Compound  Space group  System  Functional  Remark  Net spin moment of the cell [μB]  Largest spin moment on one atom [μB]
strontium hafnium zirconium oxide Sr2HfZrO6  I4/m, tetragonal  substitutional N impurity at the O site (N_O) (6-fold site), 1 out of 24  PBEsol  -  1  0.509
alpha-silicon nitride  -  substitutional Al impurity at the Si site (Al_Si) (site 2 of 2), 1 out of 12  PBE  doubtful  0.487  0.060